{"compound": "Chevrel phase CdMo6S8", "method": "DFT-r2SCAN", "bulk modulus [GPa]": 70}